Simulation summary

Si vacancy decorated with 4 H atoms near the SiO2/Si(001) interface, model 2, 2.7 Å into the Si from interface 1 | hybrid DFT (HSE06) (remark: one site in one model) | net spin moment (charge state 0) 0.00 μB
O-deficient site (V_O) with added S close to the a-SiO2/a-InGaZnO4 interface, 0.8 Å into the amorphous InGaZnO4 from interface 1 | hybrid DFT (HSE06) (remark: one site in one model; the passivant doesn't stay bonded at the defect; its depth differs with its charge) | net spin moment (charge state +5) 1 μB | length of the S atom's shortest bond, to O (charge state +5) 1.506 Å | intrinsic atomic orbital (IAO) charge of the S atom (charge state +5) 1.25 e | largest Hirshfeld spin of one atom, on S (charge state +5) 0.58 μB
Hf on In's site near the interface of amorphous HfO2 on amorphous In3GaZn2O8, 2.4 Å into the amorphous In3GaZn2O8 from interface 1, at a site bonded to 6 O | hybrid DFT (HSE06) (remark: one site in one model) | net spin moment (charge state +1) 0.00 μB | length of the Hf atom's shortest bond, to O (charge state +1) 2.028 Å | intrinsic atomic orbital (IAO) charge of the Hf atom (charge state +1) 1.56 e
an O vacancy near the interface of amorphous La2O3 on amorphous HfO2, 2.2 Å into the amorphous HfO2 from interface 2, at a site bonded to 4 Hf | hybrid DFT (HSE06) (remark: one site in one model) | net spin moment (charge state +1) 1 μB | shortest distance across the vacancy, Hf-Hf (charge state +1) 3.30 Å | largest Hirshfeld spin of one atom, on Hf (charge state +1) 0.22 μB
an O vacancy with added H near the interface of monoclinic HfO2(001) on amorphous SiO2, 0.5 Å into the monoclinic HfO2 from interface 2 | hybrid DFT (HSE06) (remark: one site in one model; the passivant doesn't stay bonded at the defect; its depth differs with its charge) | net spin moment (charge state +3) 0.00 μB | length of the H atom's shortest bond, to O (charge state +3) 0.969 Å | intrinsic atomic orbital (IAO) charge of the H atom (charge state +3) 0.41 e
missing O atom near the interface of amorphous Al2O3 with amorphous SiO2, 3.2 Å into the amorphous Al2O3 from interface 2, at a site bonded to 3 Al | hybrid DFT (HSE06) (remark: one site in one model) | net spin moment (charge state 0) 0.00 μB | shortest distance across the vacancy, Al-Al (charge state 0) 2.67 Å
an As vacancy near the interface of pseudomorphic In0.5Al0.5As on In0.5Ga0.5As(001), 6.6 Å into the In0.5Ga0.5As from interface 1, at a site bonded to 2 Ga + 2 In | hybrid DFT (HSE06) (remark: one site in one model) | net spin moment (charge state -1) 0.00 μB | shortest distance across the vacancy, Ga-In (charge state -1) 2.83 Å
HfSiO4/Si(001) interface with B substituting the Si of a dangling bond backed by two Si and one O, 0.7 Å into the Si from interface 1, the upper (001) face of Si against HfSiO4 | hybrid DFT (HSE06) (remark: one site in one model) | net spin moment (charge state +2) 0.00 μB | length of the B atom's shortest bond, to O (charge state +2) 1.342 Å | intrinsic atomic orbital (IAO) charge of the B atom (charge state +2) 0.33 e
V_Ga near the interface of Al2O3 on Ga-terminated GaAs(001), 0.8 Å into the GaAs from interface 1, the upper cation-terminated (001) face of GaAs against Al2O3, at a site bonded to 2 As + 2 O | hybrid DFT (HSE06) (remark: one site in one model) | net spin moment (charge state -2) 1 μB | shortest distance across the vacancy, O-O (charge state -2) 2.88 Å | largest Hirshfeld spin of one atom, on As (charge state -2) 0.62 μB
nitrogen substituting for oxygen near the interface of amorphous HfO2 on amorphous InGa3Zn2O8, 0.6 Å into the amorphous InGa3Zn2O8 from interface 1, at a site bonded to 1 Ga + 1 Hf + 1 Zn | hybrid DFT (HSE06) (remark: one site in one model) | net spin moment (charge state +4) 1 μB | length of the N atom's shortest bond, to O (charge state +4) 1.323 Å | intrinsic atomic orbital (IAO) charge of the N atom (charge state +4) 0.01 e | largest Hirshfeld spin of one atom, on N (charge state +4) 0.55 μB
phosphorus vacancy near the interface of Al2O3 with the In-terminated (001) surface of InP, 4.9 Å into the InP from interface 2, the lower cation-terminated (001) face of InP against Al2O3, at a site bonded to 4 In | hybrid DFT (HSE06) (remark: one site in one model) | net spin moment (charge state +2) 1 μB | shortest distance across the vacancy, In-In (charge state +2) 4.41 Å | largest Hirshfeld spin of one atom, on In (charge state +2) 0.33 μB
interstitial O near the interface of Al2O3 on cation-terminated In0.5Ga0.5As(001), 0.7 Å into the In0.5Ga0.5As from interface 2, the lower cation-terminated (001) face of In0.5Ga0.5As against Al2O3, bonded to 1 Al + 1 Ga + 1 In at charge 0, bonded to 1 Al + 1 Ga at charge -2 | hybrid DFT (HSE06) (remark: one site in one model; the defect moves or rebonds away from this site) | net spin moment (charge state 0) 0.00 μB | length of the O atom's shortest bond, to Al (charge state 0) 1.815 Å | intrinsic atomic orbital (IAO) charge of the O atom (charge state 0) -0.82 e
single H atom with free-standing graphene containing a 21.8° tilt boundary of 5- and 7-membered rings, at the transition state for passing through | r2SCAN+rVV10 (remark: bonds of the sheet break open) | net spin moment 1 μB
C dangling bond (backed by three C, a C on a Si site of the top layer) with added O near the interface of SiO2 on the polar faces of 4H-SiC (model 4), 1.1 Å into the 4H-SiC from interface 1, the Si face, (0001), of 4H-SiC against SiO2 | hybrid DFT (HSE06) (remark: one site in one model; the defect moves or rebonds away from this site) | net spin moment (charge state 0) 1 μB | length of the O atom's shortest bond, to C (charge state 0) 1.206 Å | intrinsic atomic orbital (IAO) charge of the O atom (charge state 0) -0.41 e | largest Hirshfeld spin of one atom, on C (charge state 0) 0.57 μB
a Ga vacancy near the interface of SiO2 on the polar faces of Al0.25Ga0.75N, 3.9 Å into the Al0.25Ga0.75N from interface 2, the N face, (000-1), of Al0.25Ga0.75N against SiO2, at a site bonded to 4 N | hybrid DFT (HSE06) (remark: one site in one model) | net spin moment (charge state -3) 0.00 μB | shortest distance across the vacancy, N-N (charge state -3) 3.45 Å
near-interfacial O-DB (backed by 2 Hf, H added) in the amorphous HfO2/1L-MoS2 stack, 1.4 Å into the amorphous HfO2 from interface 2 | HSE06+D3(BJ) (remark: one site in one model) | net spin moment (charge state 0) 0.00 μB
C_O-H complex near the a-HfO2/a-InGaZnO4 interface, 1.0 Å into the amorphous InGaZnO4 from interface 2 | hybrid DFT (HSE06) (remark: one site in one model; the passivant doesn't stay bonded at the defect) | net spin moment (charge state +7) 0.00 μB
O vacancy decorated with NH near the interface of amorphous La2O3 on amorphous SiO2, 0.5 Å into the amorphous La2O3 from interface 1 | hybrid DFT (HSE06) (remark: one site in one model; the passivant doesn't stay bonded at the defect; its depth differs with its charge) | net spin moment (charge state +6) 0.00 μB
Mn substituting for W next to O substituting for Se in free-standing single-layer 2H-WSe2 | hybrid DFT (HSE06) (remark: the spin is unsure; may be a broken-symmetry spin state; such sites, shapes and spins missed their lab check) | net spin moment (charge +1) 0.0 μB
As on Si's site near the interface of SiO2 on Si0.75Ge0.25(001) strained to Si, 1.2 Å into the amorphous SiO2 from interface 1, at a site bonded to 4 O | hybrid DFT (HSE06) (remark: one site in one model; the defect moves or rebonds away from this site) | net spin moment (charge state -1) 0.00 μB | length of the As atom's shortest bond, to O (charge state -1) 1.765 Å | intrinsic atomic orbital (IAO) charge of the As atom (charge state -1) 1.34 e
one N atom on free-standing monolayer 1H-WS2 with one S vacancy in the upper face, at the transition state for passing through | RPBE-D3(0) on r2SCAN+rVV10 geometries (remark: a lower path may be missing) | net spin moment 1 μB
V_O with 2 N substituting for 2 adjacent O, near the amorphous Al2O3/amorphous InGa3Zn2O8 interface, 0.3 Å into the amorphous InGa3Zn2O8 from interface 1 | hybrid DFT (HSE06) (remark: one site in one model; involves a charge at which two N have bonded as N2 or its anion) | net spin moment (charge state +5) 1 μB | largest Hirshfeld spin of one atom, on N (charge state +5) 0.41 μB